## Y2MgIr2 (Immm)
r2SCAN results
remark: metallic, and in good metals electrons carry most of the heat
ratio of bulk modulus to shear modulus: 2.82
longitudinal wave velocity: 4.11 km/s
transverse elastic wave velocity v_t: 2.02 km/s
mean sound speed: 2.26 km/s
T_Debye: 245 K
theoretical minimum κ_L: 0.60 W m-1 K-1

## Rb2Au3Tl (Pmma)
r2SCAN results
remark: metallic, and in good metals electrons carry most of the heat
ratio of bulk modulus to shear modulus: 2.08
longitudinal wave velocity: 2.40 km/s
transverse elastic wave velocity v_t: 1.30 km/s
mean sound speed: 1.45 km/s
T_Debye: 139 K
theoretical minimum κ_L: 0.29 W m-1 K-1